Simulation summary

Within PBEsol, Li6SbAs [R-3m] is found to have a calculated energy band gap of 0.82 eV.
The (11-20) surface of Co2NiSi6 [P-3m1] (3.8 Å film) was studied in PBEsol, where its γ_surf equals 1.78 J m-2.
Within r²SCAN, an ultrathin sheet of orthorhombic thallium(I) iodide [Cmcm] (2 ML) is found to have an ionization potential of 5.31 eV. In experiments on TlI (Cmcm), the ionisation energy is 5.6 eV (photoelectric emission).
Within LDA, a neutral vacancy on the nickel sublattice in cubic Zr3Ni3Sb4 [I-43d] (40-atom cell, chemical potentials of the pure elements) (remark: doubtful: it includes the strain energy of another functional's geometry) is found to have an E_f of 1.24 eV.
the tetragonal gallium niobate(100) surface [I-4m2] (slab thickness = 3.8 Å) was studied in HSE06@PBE, where its ionization potential equals 9.12 eV.
A sheet of beta-GaSe [P63/mmc] (4 layers) was studied in HSE06@PBE, where its electron affinity equals 3.74 eV. Measurements on GaSe (phase not stated) find an electron affinity of 3.35 eV.
Cobalt-site gold (next to 6 Co and 6 Cu) in hexagonal Co2CuAg [P-6m2] (6.25% Au doping) was studied in AM05, where its density of electronic states g(E) within roughly 0.4 eV on either side of the Fermi level equals 1.099 states/eV per atom, its spin polarisation of the electronic states near the Fermi level equals -69.52 %, its net μ_spin per cell equals 24.05 Bohr magnetons and its largest local spin magnetic moment μ_spin equals 1.686 Bohr magnetons.
Within LAK, lanthanum-site strontium in cubic lanthanum hexaboride [Pm-3m] (substituted fraction x = 1/4) is found to have a density of electronic states g(E) within roughly 0.4 eV on either side of the Fermi level of 0.113 states/eV per atom.
Within HSE06@PBE, the rhombohedral ordered Ge0.25Si0.75(11-20) surface [R3m] (H-passivated thin film, t = 3.9 Å) is found to have an ionization potential of 5.45 eV.
Within PBE, monoclinic TeSe [C2] is found to have a formation enthalpy of 0.00 eV per atom.
Within r²SCAN, orthorhombic Ag2AuIn [F222] is found to have a density of electronic states g(E) within roughly 0.4 eV on either side of the Fermi level of 0.275 states/eV per atom.
Within revPBE, Sb substituting for Sn in CaSnF6 [R-3] (1 in 4) is found to have a net μ_spin per cell of 1 Bohr magnetons and a largest local spin magnetic moment μ_spin of 0.302 Bohr magnetons.
Within LDA, arsenic-site germanium in rhombohedral ordered AlP0.5As0.5 [R3m] (in-plane biaxial strain of +1.2%, (0001) orientation (pseudocubic {111}), 1-in-7 substitution) is found to have a calculated largest E_g near the Fermi energy of 1.173 eV and a calculated HOMO-LUMO energy gap ΔE_HL of 0.000 eV.
the hexagonal TiCu(11-20) surface [P-6m2] (slab thickness = 4.1 Å) was studied in BLYP, where its work function equals 2.95 eV.
Within PET-OMat-S (machine-learned potential), the (001) surface of Cr [Im-3m] (10.0 Å film) is found to have a γ_surf of 3.45 J m-2. Experimentally, Cr (Im-3m) has a mean surface energy of 2.3 J/m² (at the melting point).
triclinic Y2TaNbO8 [P-1] was studied in MACE-MPA-0 (machine-learned potential) (remark: doubtful: the cell and its end members may not have kept one structure), where its formation energy referenced to the P21/c phases of YNbO4 and YTaO4 equals -0.253 meV per atom.
the orthorhombic ordered Ta0.5Nb0.5B(010) surface [Amm2] (slab thickness = 4.9 Å) was studied in PBEsol, where its γ_surf equals 4.27 J m-2.
Within PBE+D3(BJ), antimony-site mercury (next to 2 S, 1 Se and 3 Te) in monoclinic Sb2SeSTe [P2/m] (6.25% Hg doping) is found to have a cell length a of 7.042 angstrom, a b of 4.050 angstrom, a c lattice constant of 9.746 angstrom, a doped-site bond distance d_avg, averaged over the 6 nearest neighbours of 3.116 angstrom and a relative change in mean atomic volume of -0.383 %.
the orthorhombic Zn3SO2(110) surface [Cmc21] (slab thickness = 15.3 Å) was studied in r²SCAN, where its calculated lowest direct band-gap energy E_dir equals 2.102 eV.
Within LDA, the tetragonal ordered Zr0.5Ti0.5N(110) surface [P4/mmm] (slab thickness = 4.4 Å) is found to have a mean distance to the closest neighbouring atom of 2.083 angstrom, a film thickness measured between the outermost atomic centers of 2.217 angstrom and a min. internuclear distance of 2.038 angstrom.
Within WC, As substituting for Ge (next to 4 Si) in Si3Ge2Sn [P3m1] (under +1% of biaxial strain in the (0001) plane (on the ordered crystal's own axes), 1 in 8) (remark: doubtful) is found to have a net μ_spin per cell of 0.000 Bohr magnetons and a largest local spin magnetic moment μ_spin of 0.000 Bohr magnetons.
A neutral C vacancy in CrNbC2 [R-3m] (28-atom cell) was studied in PBEsol, where its density of electronic states g(E) within roughly 0.4 eV on either side of the Fermi level equals 0.572 states/eV per atom, its spin polarisation of the electronic states near the Fermi level equals 32.40 %, its net μ_spin per cell equals 10.26 Bohr magnetons and its largest local spin magnetic moment μ_spin equals 1.676 Bohr magnetons.
Within HSE06@PBE, the (001) surface of RbLiF2 [C2/c] (3.9 Å film) is found to have an ionization potential of 7.85 eV.
Within PBEsol, the WC-type niobium mononitride(11-20) surface [P-6m2] (slab thickness = 11.8 Å) is found to have a calculated energy band gap of 0.00 eV. Measurements on bulk NbN (phase not stated) find a band gap of 0 eV (a metal, no gap).
Within PET-OMAD-S+D3(BJ) (machine-learned potential), trigonal B3As2Sb [P3m1] is found to have a cell volume per atom of 14.6 Å³/atom.
Within LDA, rhombohedral cadmium tin arsenide [R-3m] is found to have a density of electronic states g(E) within roughly 0.2 eV on either side of the Fermi level of 0.565 states/eV per atom and a mean magnitude of the group velocity on the Fermi surface of 7.632 10⁵ m/s.
the tetragonal RuIrSi2(110) surface [P4/mmm] (slab thickness = 19.0 Å) was studied in r²SCAN, where its mean distance to the closest neighbouring atom equals 2.479 angstrom, its film thickness measured between the outermost atomic centers equals 17.08 angstrom and its min. internuclear distance equals 2.360 angstrom.
Within r²SCAN, cubic SrCaSn2O6 [Fm-3m] (remark: doubtful: it includes the strain energy of another functional's geometry) is found to have a formation enthalpy of -2.38 eV per atom.
Within PBEsol, titanium-site zirconium in trigonal Ti2HfCN2 [P-3m1] (substituted fraction x = 1/8) is found to have a density of electronic states g(E) within roughly 0.4 eV on either side of the Fermi level of 0.327 states/eV per atom.
A neutral vacancy on the zinc sublattice (site 2 of 3) in rhombohedral MgZn5O6 [R3] (calculated in a cell of 24 atoms) was studied in PW91, where its net μ_spin per cell equals 1.958 Bohr magnetons and its largest local spin magnetic moment μ_spin equals 0.395 Bohr magnetons.
Within LDA, the orthorhombic iron ditelluride(010) surface (slab thickness = 12.2 Å) (remark: doubtful) is found to have a work function of 4.96 eV.
the orthorhombic silver sulphide(100) surface [Cmcm] (slab thickness = 7.0 Å) was studied in PBEsol, where its electron affinity equals 4.32 eV. Experimentally, Ag2S (P21/c) has an electron affinity of 3.66 eV.